At the SevenNet-l3i5 (machine-learned potential) level, Bi2Sb4O8BrCl (I4/mmm) (remark: without LO-TO splitting) shows a highest phonon wavenumber at q = 0 (without LO–TO splitting) of 488 cm-1.

According to TM, Al2CoCuPt2Ti2 (P-4m2) (strained +4.5% in shear between [001] and [100]) (remark: not the ground state) has a total magnetic moment per atom of 0.25 Bohr magnetons per atom.